With MACE-MPA-0 (machine-learned potential), we obtain for InScAl3N5 (space group R3m) (-1.2% uniaxial strain along [0001]) a ΔE vs. the undeformed cell of 1.535 meV per atom and a uniaxial stress (tension positive) of -3.273 GPa.

Calculations on β-mercury sulfide (strained +3.6% in shear between [110] and [001]) with LDA yield a ΔE vs. the undeformed cell of 2.402 meV per atom and a σ_shear of 0.863 GPa.

With GFN1-xTB (tight binding), we obtain for spinel ZnGa2O4 (space group Fd-3m) (+3% uniaxial strain along [110]) a ΔE vs. the undeformed cell of 3.021 meV per atom and a uniaxial stress (tension positive) of 2.708 GPa.

With PBEsol, we obtain for ordered Na0.5Li0.5AuF4 (space group C2/m, monoclinic) (+3.6% biaxial strain in (001), no Poisson relaxation) a ΔE vs. the undeformed cell of 7.997 meV per atom and an average in-plane normal stress (+ tensile, − compressive) of 2.196 GPa.

With r2SCAN, we obtain for CsRbOsO2F4 (space group Cm, monoclinic) (+3% equibiaxial strain in (001)) a ΔE vs. the undeformed cell of 4.991 meV per atom and an average in-plane normal stress (+ tensile, − compressive) of 1.461 GPa.

With CHGNet 0.3.0 (machine-learned potential), we obtain for LiSnBr3 (space group P21/m) (+3.38% shear strain between [100] and [010]) a ΔE vs. the undeformed cell of 0.108 meV per atom and a σ_shear of 0.033 GPa.

With r2SCAN, we obtain for ordered Ag2ZnSiSe1.5S2.5 (space group P1, triclinic) (uniaxially strained by +4.5% along [100], zero transverse strain) a ΔE vs. the undeformed cell of 14.94 meV per atom and a uniaxial stress (tension positive) of 4.675 GPa.

Calculations on hexagonal cadmium sulfide (uniaxially strained by +2% along [0001], zero transverse strain) with PBEsol yield a ΔE vs. the undeformed cell of 2.896 meV per atom and a uniaxial stress (tension positive) of 1.869 GPa.